r2SCAN meta-GGA run on (Mg, Mo) co-doped monoclinic HfO2 (P21/c) with 6.25% Mg and 6.25% Mo on the cation sites, zero external stress, random alloy modelled by one Hf28Mg2Mo2O64 SQS finished: tr(ε^S)/3 (static, relative) = 19.6, smallest principal static relative permittivity, strain-clamped = 15.7, intermediate principal value of the clamped static dielectric tensor = 20.8, largest eigenvalue of the static dielectric tensor at fixed strain = 22.3
r2SCAN+rVV10 run on (Ge, Ce) co-doped monoclinic Hf0.5Zr0.5O2 (P21/c) with 6.25% Ge and 6.25% Ce on the cation sites, zero external stress, random alloy modelled by one Hf14Zr14Ge2Ce2O64 SQS finished: tr(ε^S)/3 (static, relative) = 19.9, smallest principal static relative permittivity, strain-clamped = 17.0, intermediate principal value of the clamped static dielectric tensor = 20.0, largest eigenvalue of the static dielectric tensor at fixed strain = 22.8
HSE06 hybrid DFT run on tetragonal (P42/nmc) HfO2 with La on 3.12% of the cation sites and H on 1.56% of the anion sites, stress-free, one quasi-random Hf31LaO63H cell (remark: the same calculation in r2SCAN+rVV10 missed its lab check; the tetragonal cell is distorted, and is tetragonal only on average; the cell is held, and may deform if free; linear only in small fields; functionals disagree widely) finished: tr(ε^S)/3 (static, relative) = 65.1, smallest principal static relative permittivity, strain-clamped = 18.8, intermediate principal value of the clamped static dielectric tensor = 76.2, largest eigenvalue of the static dielectric tensor at fixed strain = 100.2
r2SCAN meta-GGA run on polar orthorhombic (Pca21) ZrO2 with Se on 3.12% of the anion sites, relaxed lattice, Zr32O62Se2 simulation cell finished: tr(ε^S)/3 (static, relative) = 28.7, low-frequency dielectric constant along [100], the long axis, at constant strain = 24.2, static dielectric constant along b at fixed strain = 29.1, clamped static relative permittivity along the polar axis c = 32.8
GGA-PBEsol run on perovskite SrZrO3 with 6 Zr replaced by Sn in a supercell of 8 formula units, single-domain crystal at 0 K modeled by one zero-stress SQS, strain held fixed, space group P21/m, pseudocubic lattice constants a ≤ b ≤ c (remark: the same calculation in r2SCAN+rVV10 missed its lab check) finished: mean static relative permittivity = 19.9, total (electronic + ionic) dielectric constant along a = 19.3, b-axis static k value = 21.5, static dielectric constant along c = 19.0
DFT-LDA run on Sr-doped t-ZrO2 (P42/nmc) with 3.12% cation substitution, 1.56% charge-compensating and 1.56% uncompensated O vacancies per O site, zero external stress, random alloy modelled by one Zr31SrO62 SQS (remark: the same calculation in r2SCAN+rVV10 missed its lab check) finished: tr(ε^S)/3 (static, relative) = 41.6, smallest principal static relative permittivity, strain-clamped = 22.9, intermediate principal value of the clamped static dielectric tensor = 49.0, largest eigenvalue of the static dielectric tensor at fixed strain = 52.8
GGA-PBEsol run on tetragonal (P42/nmc) Hf0.5Zr0.5O2 co-doped with 6.25 at.% La and 3.12 at.% W (cation basis), zero external stress, random alloy modelled by one Zr15Hf14La2WO64 SQS (remark: the same calculation in r2SCAN+rVV10 missed its lab check; the tetragonal cell is distorted, and is tetragonal only on average) finished: tr(ε^S)/3 (static, relative) = 40.4, smallest principal static relative permittivity, strain-clamped = 25.0, intermediate principal value of the clamped static dielectric tensor = 46.1, largest eigenvalue of the static dielectric tensor at fixed strain = 50.2
GGA-PBEsol run on tetragonal (P42/nmc) Hf0.5Zr0.5O2:Al,H with Al at a cation-site fraction of 6.25% and H at an anion-site fraction of 3.12%, zero external stress, random alloy modelled by one Hf15Zr15Al2O62H2 SQS (remark: the same calculation in r2SCAN+rVV10 missed its lab check; the tetragonal cell is distorted, and is tetragonal only on average; the cell is held, and may deform if free; linear only in small fields; functionals disagree widely) finished: tr(ε^S)/3 (static, relative) = 27.8, smallest principal static relative permittivity, strain-clamped = 19.3, intermediate principal value of the clamped static dielectric tensor = 25.9, largest eigenvalue of the static dielectric tensor at fixed strain = 38.3